First-principles data

HSE06 gives CaCeAg$_{2}$Cl$_{8}$ (space group P2/m) a computed minimum direct energy gap of 1.32 eV and a computed E$_{g}$ (with SOC) of 1.24 eV.

HSE06 predicts that RaF$_{4}$ (space group R-3m) has a computed minimum direct energy gap of 3.00 eV, a computed E$_{g}$ (with SOC) of 2.92 eV and a computed lowest direct energy gap with spin–orbit effects of 2.93 eV.

r2SCAN+rVV10 gives C14H12N4O4 (space group Pc) a computed minimum direct energy gap of 2.19 eV.

HSE06 predicts that C$_{30}$H$_{28}$B$_{2}$N$_{2}$O$_{4}$ (space group P-1) has a computed minimum direct energy gap of 3.38 eV and a computed E$_{g}$ (with SOC) of 3.35 eV.

HSE06 predicts that K$_{3}$Pm$_{2}$TbTe$_{6}$ (space group C2/m) (remark: 4f levels left out) has a computed minimum direct energy gap of 2.49 eV, a computed E$_{g}$ (with SOC) of 1.58 eV and a computed lowest direct energy gap with spin–orbit effects of 2.37 eV.

r2SCAN+U gives NpTlLiI6 (space group P-31c, No. 163) a computed minimum direct energy gap of 1.22 eV and a computed E$_{g}$ (with SOC) of 0.98 eV.

HSE06 gives AgPtPuO6 (space group P-31c) a computed minimum direct energy gap of 0.99 eV.

r2SCAN+rVV10 gives Rb$_{2}$NpCl$_{8}$ (space group P-1) a computed minimum direct energy gap of 1.76 eV and a computed E$_{g}$ (with SOC) of 1.61 eV.

HSE06 gives C$_{7}$H$_{3}$Li$_{2}$NO$_{4}$ (space group C2/c) a computed minimum direct energy gap of 4.75 eV and a computed E$_{g}$ (with SOC) of 4.75 eV.

HSE06 predicts that Na3LiU2Se6 (space group C2/m) has a computed minimum direct energy gap of 2.26 eV.

HSE06 gives TlTmSnBr$_{6}$ (space group P312) (remark: 4f levels left out) a computed minimum direct energy gap of 3.99 eV, a computed E$_{g}$ (with SOC) of 3.71 eV and a computed lowest direct energy gap with spin–orbit effects of 3.81 eV.

HSE06 gives ordered CaBr$_{1.5}$Cl$_{0.5}$ (space group P-3m1) a computed minimum direct energy gap of 5.95 eV and a computed E$_{g}$ (with SOC) of 5.87 eV.

HSE06 gives YCu$_{2}$O$_{4}$ (space group C2/c) a computed minimum direct energy gap of 1.88 eV.

HSE06 gives NaBaSb (space group P-62m) a computed minimum direct energy gap of 1.35 eV, a computed E$_{g}$ (with SOC) of 1.22 eV and a computed lowest direct energy gap with spin–orbit effects of 1.22 eV.

HSE06 predicts that AgAsS2 (space group C2/c) has a computed minimum direct energy gap of 1.49 eV and a computed E$_{g}$ (with SOC) of 1.41 eV. As measured, AgAsS2 (phase not stated) has a smallest direct gap of 2.14 eV (293 K, photoconductivity spectral maximum) and a band gap of 1.95 eV.

HSE06 gives Ba$_{4}$CaCu$_{2}$Fe$_{4}$F$_{28}$ (space group C2) a computed minimum direct energy gap of 2.02 eV.

HSE06 gives calcium ferrite-type CaAl$_{2}$O$_{4}$ a computed minimum direct energy gap of 6.75 eV and a computed E$_{g}$ (with SOC) of 6.75 eV.

r2SCAN+rVV10 gives C$_{12}$H$_{14}$Cl$_{2}$N$_{6}$O$_{4}$ (space group P-1) a computed minimum direct energy gap of 2.59 eV.

HSE06 predicts that La$_{3}$NpO$_{6}$Cl$_{3}$ (space group P6$_{3}$/m) has a computed minimum direct energy gap of 3.19 eV.

r2SCAN gives LiTl$_{2}$VO$_{4}$ (space group Cmc2$_{1}$) a computed minimum direct energy gap of 3.75 eV and a computed E$_{g}$ (with SOC) of 3.36 eV.

HSE06 gives TlNd(SeO$_{4}$)$_{2}$ (space group C2/m) (remark: 4f levels left out) a computed minimum direct energy gap of 5.64 eV, a computed E$_{g}$ (with SOC) of 5.36 eV and a computed lowest direct energy gap with spin–orbit effects of 5.60 eV.

HSE06 gives Ba$_{3}$GaPu$_{2}$O$_{9}$ (space group P-3m1) a computed minimum direct energy gap of 1.41 eV.

HSE06 gives CdS (space group P42/mnm) a computed minimum direct energy gap of 2.33 eV and a computed E$_{g}$ (with SOC) of 2.31 eV. Measurements on CdS (P63mc) find a band gap of 2.4 eV (bulk). Measurements on CdS (wurtzite, P63mc) find a band gap of 2.5 eV (bulk).

HSE06 predicts that RbNa$_{2}$NpO$_{5}$ (space group Immm) has a computed minimum direct energy gap of 3.17 eV, a computed E$_{g}$ (with SOC) of 2.60 eV and a computed lowest direct energy gap with spin–orbit effects of 2.76 eV.